[PBEsol ΔSCF on r2SCAN+rVV10 geometries] pristine nickel (111) substrate, surface Ni atom (bonded to 9 Ni, and to Mo of the adsorbate; level with the adsorbate-free surface's top heavy atom) beside the adsorbed product of the step MoO2Cl2 → MoO2Cl* + Cl*, coverage 1.20 per nm² (remark: its lab check passed, but had no case like this; the product may have lower forms; about the mean of a spin-split line): Ni 2p3/2 chemical shift referenced to the substrate's own Ni 2p3/2 line = 0.41 eV
[PBEsol ΔSCF on r2SCAN+rVV10 geometries] α-cristobalite SiO2(101) with 2.4 OSiMe3 and 2.4 OH per nm², Ni atom (in C10H10Ni; bonded to 8 C) of reacted NiCp2 (turned into C11H13Ni (with CH3 from the slab, on Si)), coverage 0.61 per nm² (remark: not checked against measurements; one of several forms of this termination; other products may be lower; less sure for a transition metal in a compound): Ni 2p3/2 chemical shift referenced to the nickel atom bonded to 4 C in the free Ni(CO)4 molecule = -3.37 eV